r²SCAN+D3(BJ) gives BaPbCl (No. 166) a bulk modulus of 34 GPa. PET-MAD-S 1.6 (machine-learned potential) predicts that Ag3TlGa2Se6 (No. 82) has a bulk modulus of 51 GPa. PBEsol gives Na2Zn2AsP (No. 115) a bulk modulus of 52 GPa. PBEsol gives Nb3Ru4In (R-3m) a bulk modulus of 234 GPa. PET-OMat-S+D3(BJ) (machine-learned potential) predicts that GaAlBAs2P (P1) (P1 order with 56% unlike pairs) has a bulk modulus of 91 GPa. PBEsol gives KUF6 (No. 148) a bulk modulus of 14 GPa. MACE-MPA-0 (machine-learned potential) gives NbWPt6 (P4/mmm) a bulk modulus of 257 GPa. r2SCAN gives AuGaTe2 (No. 122) a bulk modulus of 54 GPa. SevenNet-0 (machine-learned potential) gives HfTiNb2Si8 (No. 3) a bulk modulus of 149 GPa. PET-OMat-S (machine-learned potential) gives CrCo2Zn3 (No. 65) a bulk modulus of 115 GPa. PET-MAD-S 1.6 (machine-learned potential) gives Ba2Sr2SiGe (P-4m2) a bulk modulus of 28 GPa. PET-OMat-S (machine-learned potential) predicts that ZnCoAl4O8 (F-43m) has a bulk modulus of 189 GPa.